Simulation summary

According to r2SCAN+rVV10, a Ti atom (in C6H18N3Ti; bonded to 3 N, and to 3 Ir of the surface) of the adsorbed product of the step Ti(NMe2)4 → Ti(NMe2)3* + NMe2* on clean Ir(111) surface (areal coverage of 0.98 per square nanometer) (remark: the product may have lower forms) has a min. Ti-N bond distance of 1.92 Å, a distance from Ti to its farthest bonded N neighbor of 2.04 Å, a min. Ti-Ir bond length (to surface) of 2.47 Å, a d_max(Ti–Ir_surf) of 2.72 Å and a height h above the top non-H atom of the adsorbate-free slab of 2.2 Å.

At the r2SCAN+rVV10 level, a Ti atom (bonded to 4 N) of intact adsorbed Ti(NMe2)4 on bare W(110) (coverage 0.88 per nm²) (remark: at best metastable, as a reacted form is lower) shows a min. Ti-N bond distance of 1.96 Å, a distance from Ti to its farthest bonded N neighbor of 2.12 Å and a height h above the top non-H atom of the adsorbate-free slab of 2.6 Å.